Computed values

Sb_6 on NH-terminated TiN(111), NH filling every site of the next N layer, lowest-energy isomer identified, without surface reaction by RPBE (remark: the same calculation in r2SCAN+rVV10 missed its lab check; another search's cluster is lower in this method; an idealized termination) => cohesive energy per atom of the adsorbed cluster, including its bonding to the surface, vs. free atoms (positive = bound) 2.07 eV, ΔE of fission into supported clusters of size 4 and 2 0.92 eV, ΔE of fission into supported clusters of size 3 and 3 2.04 eV
Sn_4 cluster on Si(100)-(2×1) with H on both dimer atoms, one apiece, lowest-energy isomer identified, without surface reaction by rev-vdW-DF2 (remark: the same calculation in r2SCAN+rVV10 missed its lab check; rests on an intact structure that is metastable against reacting with the surface; the program warned about an electronic state) => cohesive energy per atom of the adsorbed cluster, including its bonding to the surface, vs. free atoms (positive = bound) 2.44 eV
Nb_5 cluster on α-cristobalite SiO<sub>2</sub>(101) (2.4 OSiMe3/nm², 2.4 OH/nm²), lowest-energy isomer identified, without surface reaction by DFT-PBEsol (remark: the same calculation in r2SCAN+rVV10 missed its lab check; may include a change of the surface itself; an atom lies within the surface; rests on an intact structure that is metastable against reacting with the surface; the program warned about an electronic state) => cohesive energy per atom of the adsorbed cluster, including its bonding to the surface, vs. free atoms (positive = bound) 4.80 eV
Ru_2 on OH-covered monoclinic HfO<sub>2</sub>(-111) (terminal OH: 2.3 nm⁻², bridging OH: 2.3 nm⁻²), lowest-energy isomer identified, without surface reaction by HSE06+D3(BJ)//r²SCAN+rVV10 (remark: the same calculation in r2SCAN+rVV10 missed its lab check; rests on an intact structure that is metastable against reacting with the surface) => cohesive energy per atom of the adsorbed cluster, including its bonding to the surface, vs. free atoms (positive = bound) 2.62 eV